DFT results

harmonic transition-state theory on r2SCAN+rVV10//rev-vdW-DF2 gives the reaction Ru(tmm)(CO)3* → Ru(CH2C(CH)CH2)(CO)3* + H* on Ru(0001) precovered with 7.5 H per nm² (1.59 nm² cell, tmm: trimethylenemethane) (remark: the same calculation in rev-vdW-DF2 missed its lab check on clean surfaces' barriers; an adsorbed state may be short-lived; may be too fast, as any rise to the separated fragments isn't counted) a decadic logarithm of the forward rate coefficient in s⁻¹ at 200 °C of 11.3, a decadic logarithm of the forward rate coefficient in s⁻¹ at 300 °C of 11.7 and a decadic logarithm of the forward rate coefficient in s⁻¹ at 400 °C of 11.9.
transition-state theory on HSE06-D3(BJ)//r2SCAN+rVV10 gives the reaction O-H* + Hf(NEtMe)4 → O-Hf(NEtMe)3* + HNEtMe (Hf(NEtMe)4 = tetrakis(ethylmethylamido)hafnium) at a full inhibitor layer of (dimethylamino)trimethylsilane (bound by SiMe3(NMe2) + H* → SiC3H9* + C2H7N; 2.8 per nm²) on amorphous SiO2 with 4.1 OH/nm² (in-plane cell area 1.45 nm², pressure of the gas 10 Pa) (remark: not checked against measurements; an unconfirmed saddle; one patch of a glass that a learned potential made; the separated products may be too high; the slab has a lower form; with estimated vibrations) a log₁₀ of the net reaction rate per surface site (s⁻¹) at 150 °C, side reactions ignored of -23.8, a log₁₀ of the net reaction rate per surface site (s⁻¹) at 250 °C, side reactions ignored of -20.8 and a log₁₀ of the net reaction rate per surface site (s⁻¹) at 350 °C, side reactions ignored of -18.7.
r2SCAN predicts that TiN (space group Fm-3m) (under [211] uniaxial tensile stress) has a shortest Ti–N bond length at peak stress among bonds present in the unstrained crystal of 2.1 Å and a largest separation of initially neighbouring titanium and nitrogen atoms at the highest stress reached of 2.36 Å.
LDA predicts that polar orthorhombic (Pca21) Hf0.5Zr0.5O2 with Ti on 6.25% of the cation sites ((111) film at -3% biaxial strain, one quasi-random Hf15Zr15Ti2O64 cell, lowest unconstrained path found for polarization reversal in 32 formula units) (remark: not checked against measurements; the path passes a structure below both polar states) has an activation barrier for ferroelectric switching of 15.0 meV per formula unit.
rev-vdW-DF2 gives SiF2 on Si-precovered Mo(110) (14.3 Si/nm²) (1.12 nm² of surface per periodic cell) a net atoms-in-molecules (AIM) charge of the adsorbate of -0.05 e, an adsorption-induced work function change of 0.17 eV and a maximum harmonic vibrational wavenumber of the adsorbate of 857 cm-1.
binary-encounter-Bethe (BEB) theory on Hartree-Fock orbitals with an ωB97M-V threshold predicts that gaseous Re(OMe) (name: methoxorhenium) (remark: not checked against measurements; Hartree-Fock's electronic state may differ from DFT's) has an ionization rate constant K_iz for Maxwellian electrons at T_e = 2 eV of 7.1e-16 m³/s, an ionization rate constant K_iz for Maxwellian electrons at T_e = 3 eV of 3.9e-15 m³/s, an ionization rate constant K_iz for Maxwellian electrons at T_e = 5 eV of 1.9e-14 m³/s and an ionization rate constant K_iz for Maxwellian electrons at T_e = 10 eV of 7.9e-14 m³/s.
harmonic transition-state theory on r2SCAN+rVV10//rev-vdW-DF2 gives the reaction SiCl3CH3* → CH3* + SiCl3* on Si-terminated tetragonal WSi2(112) (remark: the same calculation in rev-vdW-DF2 missed its lab check on barriers; only an estimate, as no saddle converged) a decadic logarithm of the forward rate coefficient in s⁻¹ at 200 °C of -10.1, a decadic logarithm of the forward rate coefficient in s⁻¹ at 300 °C of -6.1, a decadic logarithm of the forward rate coefficient in s⁻¹ at 400 °C of -3.2, a log10 of the reverse rate coefficient in s⁻¹ per surface site at 300 °C, for unit coverages of the reacting species of -17.2 and a log10 of the reaction probability per incident gas molecule at 300 °C of -18.5.
r2SCAN with spin–orbit coupling + Boltzmann transport with a constant mean free path predicts that Rh2YGe2 (space group I4/mmm) (r2SCAN-relaxed structure) (remark: the same calculation in r2SCAN missed its lab check; a component's sign depends on the scattering that is assumed) has an initial slope dρ_H/dB of the ordinary Hall resistivity for B ∥ a at 295 K (negative if electron-like) of 4.65 ×10⁻¹⁰ m³/C, a low-field ordinary Hall coefficient R_H at 295 K for B ∥ c of -1.99 ×10⁻¹⁰ m³/C and an ordinary Hall effect (OHE) coefficient averaged over orientations at 295 K (weak field, negative for electrons) of 2.44 ×10⁻¹⁰ m³/C.
r2SCAN ΔSCF gives an In atom (neighbours O at 2.05, 2.09, 2.13 and 2.26 Å; nearest metal Ga at 3.19 Å; 2.76 Å from the defect) at an O vacancy (charge +2; the missing O was bonded to 1 In and 2 Ga; nearest metals Ga at 2.4 Å, Zn at 2.7 Å, Ga at 2.7 Å, In at 2.8 Å and Zn at 2.8 Å) in a-InGaZnO4 (cooling rate 3 K/ps) (remark: not checked against measurements; a learned potential made the glass; without the cell's charged background, about 0.2 eV higher per unit of positive charge) a core-electron binding energy shift ΔCEBE of In 3d from the In mean in the defect-free film of 0.94 eV.
TASK on r2SCAN geometries predicts that Si3Ge (P-4m2) with Bi on 2.08% of the Ge sites (2.5×10²⁰ cm⁻³) (ordered alloy, periodic array of neutral dopants, at the undoped r2SCAN lattice, no spin-orbit coupling) (remark: the same calculation in HSE06 missed its lab check; the sampled k-points may miss some valleys) has a Fermi level relative to the valence band maximum of 0.953 eV, a m*_e,opt of 0.439 m₀ and an unscreened Drude plasma energy of 0.888 eV.
LDA gives monoclinic (P21/c) HfO2 with Ca on 3.12% of the cation sites and compensating vacancies on 1.56% of the O sites (clamped to the polar phase's (001) plane at +1% biaxial strain, in its own lowest orientation, one quasi-random Hf31CaO63 cell) (remark: not checked against measurements) a relative energy (polar Pca2_1 film = 0) of -43.2 meV per formula unit.
HSE06 predicts that N on O's site in amorphous In-Zn oxide (In:Zn = 1:3) (at an O site originally bonded to Zn at 1.96 Å, Zn at 1.96 Å, Zn at 1.99 Å, In at 2.18 Å) (remark: a learned potential made the glass; not checked against measurements, and a related check on crystals missed; one site in one model; may include the glass's own relaxation) has a trap level E_t − E_v (+1/-1) of 1.30 eV.
rev-vdW-DF2 gives N substituting for one Si atom at a depth of 1.5 Å in Si-terminated IrSi(011) (lattice constants ordered b < a < c, nitrogen displaced from the site upon relaxation) (remark: this method missed its lab check on pure metals) a substitutional impurity formation energy (μ_N set by gaseous NH3 minus 3/2 H2, μ_Si by bulk solid Si) of 4.43 eV and a segregation energy relative to the equivalent site 4.5 Å below the surface (negative if this site is favored) of -0.66 eV.
ωB97M-V//ωB97X-D3(BJ) predicts that the gas-phase ion-pair formation e⁻ + AlH3(thf) → AlH2(thf)⁺ + H⁻ + e⁻ (thf: tetrahydrofuran) (remark: not checked against measurements) has a thermodynamic threshold energy at 0 K of 7.90 eV.
LAK on r2SCAN geometries gives an In atom (bonded to 6 O; 3.99 Å from the defect) at an O vacancy holding one H (charge +1; as H on metal; the missing O was bonded to 3 In; nearest metals In at 2.1 Å, In at 2.1 Å, In at 2.1 Å, Ga at 3.5 Å and In at 3.8 Å) in amorphous indium gallium zinc oxide with an atomic ratio of In:Ga:Zn = 3:1:1 (remark: such values missed their lab check, which had only other elements; a learned potential made the glass) a quadrupole coupling constant C_Q of ¹¹⁵In of -206 MHz.
HSE06//r2SCAN+rVV10 predicts that a-HfO2, initial OH density 6.7 nm⁻², OH → F exchange 5.0 nm⁻² (simulation cell with a 1.20 nm² cross-section parallel to the surface) (remark: a rebuilt layer, which a real surface needn't reach; one patch of a glass that a learned potential made) has a shift of the vacuum level from the unmodified surface, relative to the potential deep in the slab of 1.46 eV.
ωB97X-D3(BJ) gives the gas-phase reaction MoH2Cp2 + SiH3OSiOSiH3 → MoH(SiH(OSiH3)2)Cp2 (second reactant: a molecular model of a twofold Si, which is a silylene; surface modeled: silica) a Δ_rS(298 K, 1 bar) of -197.4 J/(mol K) and a zero-point vibrational energy contribution to the heat of reaction of 10.5 kJ/mol.
LDA predicts that Pca2₁ Hf0.5Zr0.5O2 with 12.5% Gd on cation sites, compensated by vacancies on 3.12% of O sites (film orientation (001), biaxial strain -2%, alloy model: one Hf14Zr14Gd4O62 SQS, domain state: single, tensor axes: 1 = long axis, 3 = P direction from the fluorite reference) (remark: not checked against measurements) has a stiffness coefficient C11 of 386 GPa, a stiffness coefficient C22 of 397 GPa, a stiffness coefficient C33 of 424 GPa, a stiffness coefficient C23 of 162 GPa, a stiffness coefficient C13 of 152 GPa and a stiffness coefficient C12 of 206 GPa.
RPBE//rev-vdW-DF2 predicts that SiH3OC(CH3)(CHC(CH3)(O))* → SiH2OC(CH3)(CHC(CH3)(O))* + H* on Ni/Si-terminated NiSi(111) (remark: a lower, chelated state may have been missed; the barrier may be too low, as DFT didn't follow the whole path) has an E_TS − E_IS, with the adsorbed reactant as initial state of 0.27 eV.
r2SCAN on HSE06 geometries gives a pair made of oxygen on the nitrogen site and a vacant nitrogen site (O_N–Va_N) in sinoite (Si2N2O) (charge -1, spin 1/2, about C1 symmetry, nucleus: Si with 1 O at 1.63 Å and 3 N at 1.71 to 1.73 Å, 5.26 Å from the atom with the most spin) (remark: the isotropic part lacks core polarization) a ²⁹Si Fermi contact term of -29.8 MHz and an anisotropic ²⁹Si hyperfine constant b (A∥ = a + 2b) of -2.11 MHz.
LDA predicts that rutile TiO2 with 1 Sr for Ti and 1 O vacancy in 8 formula units (lowest arrangement found, stress-free, space group Cm, the ideal rutile cell's axes a ≤ b) (remark: not checked against measurements; its symmetry isn't settled) has a cell length a of 4.878 Å, a lattice parameter b of 4.878 Å, a c-axis lattice constant of 2.970 Å, a V/f.u. of 34.81 Å³ and a maximum lattice angle deviation from 90° of 9.8 deg.
RPBE + defect scattering theory gives a chlorine interstitial defect (Cl_i) in ZrSi (space group Cmcm) (remark: not checked against measurements) a Δρ_0,avg/c in the dilute limit of 29.5 μΩ cm per at.%.
scalar-relativistic LDA gives a single gas-phase pair of neutral Co and Tl atoms (head-on approach along the lowest potential curve found, at the stated c.m. energy) (remark: not checked against measurements; lacks spin-orbit coupling, which matters here) a minimum approach distance at an energy of 1 eV of 1.862 Å, a minimum approach distance at an energy of 3 eV of 1.773 Å, a minimum approach distance at an energy of 10 eV of 1.606 Å, a minimum approach distance at an energy of 30 eV of 1.390 Å and a minimum approach distance at an energy of 100 eV of 1.131 Å.
RPBE//r2SCAN+rVV10 predicts that initially bare bixbyite Y2O3(111), after adsorbing 1.5 HF per nm² (1.94 nm² cell) has a shift of the vacuum level from the unmodified surface, relative to the potential deep in the slab of -0.30 eV.
r2SCAN with HSE06 band edges gives an iron interstitial defect (Fe_i) in 3C-SiC (space group F-43m) (remark: a lower state may be missing; a further charge may be stable) a highest stable charge q of 2 e and a lowest stable net charge of 0.00 e.
PBE0-D3(BJ)/SMD//B3LYP-D4 gives the aqueous cleavage of the Si-N bond of Si(NHSiH3)2(NH2)-NHSiH3 (a cluster model of silicon nitride) by F⁻ (3 further explicit waters, etchant at 1 mol/L, associative path) (remark: this method missed its lab check) a Gibbs free energy of the reactant complex relative to the separated reactants at 25 °C of 17.8 kJ/mol, a free energy of the Si–F bond-forming transition state TS1 relative to the isolated reactants at 25 °C of 56.2 kJ/mol, a Gibbs free energy of the first intermediate (adduct) relative to the separated reactants at 25 °C of 44.9 kJ/mol, a TS2 free energy referenced to the free reactants (H-transfer step, T = 25 °C) of 69.6 kJ/mol, a ΔG(IM2) relative to isolated reactants (adduct, T = 25 °C) of 70.7 kJ/mol and a ΔG(separated reactants → Si-N cleavage TS3) at 25 °C of 83.0 kJ/mol.
ωB97X-D3(BJ) gives gaseous Si(NMe2)⁺ (singlet, cation of: (dimethylamido)silicon) a Si Hirshfeld charge of 0.73 e and a q_Hirshfeld(NMe2) of 0.28 e.
B3LYP-D4/C-PCM with 12 explicit outer waters gives aqueous [Zn(C2H8N2)(H2O)4]²⁺ (octahedral, singlet, ligand bound by 2 amine N; ligand, in any protonation state: ethylenediamine) an avg. d(Zn–N_amine) of 2.143 Å, a mean Zn–O(aqua) distance of 2.180 Å, a total number of HBs donated to the outer solvating waters of 9 and a total number of HBs accepted from the outer solvating waters of 3.
scalar-relativistic Hartree-Fock predicts that a single gas-phase pair of neutral Mo and Sn atoms (lowest-energy state found, separate α and β spatial orbitals) (remark: unlike r2SCAN's) has a twice the total spin projection (2S_z) at 1.3 Å of 2.
PBEsol on r2SCAN+rVV10 geometries predicts that wurtzite AlN with Si replacing Al at the 180° domain wall on (10-10) (zigzag IDB*, ε_xx = ε_yy = +4% with z along the polar axis, charge q = +1, 1 defect per 94 Å² of domain wall, wall displaced as a flat plane) (remark: not checked against measurements; uncorrected for its images' field, which can attract the wall) has an easier-direction activation barrier for a domain-wall step across the defect of 2.208 eV, a migration barrier for the domain-wall step through the defect, harder direction of 2.354 eV, an E_a for domain-wall motion past the defect (overall, easy direction) of 2.293 eV and an E_a for domain-wall motion past the defect (overall, hard direction) of 2.354 eV.
ωB97M-V/SMD//B3LYP-D4 gives the breaking of the Si-N bond of the SiN_x model cluster Si(OH)2F-NHSiH3 by the HF/H3O⁺ pair in water (associative route in 1 M pre-associated etchant with 3 extra explicit solvent waters) (remark: this method missed its lab check; ωB97M-V's Si-N barriers are far below those from measured etch rates) a ΔG‡ at 25 °C (maximum rise in G from the reactants or any prior minimum) of 37.6 kJ/mol and a log10(k_Eyring/s⁻¹) per bond at 25 °C with 1 mol/L pre-associated etchant of 6.2.
DD-r2SCAN gives C on Si's site next to interstitial N in diamond cubic Si (space group Fd-3m) (in its lowest form at each charge) a minimum principal component of the elastic dipole tensor, charge state -1, Fermi level at the valence band maximum (positive for expansion) of -15.5 eV, a middle of the three eigenvalues of the elastic dipole P, charge state q = -1, Fermi level pinned at the VBM, P > 0 for expansion of -14.9 eV and an elastic dipole tensor, max. principal value (q = -1, E_F at VBM, > 0 for expansion) of 2.9 eV.